DFT results

## In2Ga3Sb5 [I-4m2]
PBEsol+D3 results
remark: doubtful: it includes the strain energy of another functional's geometry
formation energy: -0.09 eV per atom

## GeLa2SiZn2 [C222_1, No. 20]
MACE-MPA-0 (machine-learned potential) results
formation energy: -0.65 eV per atom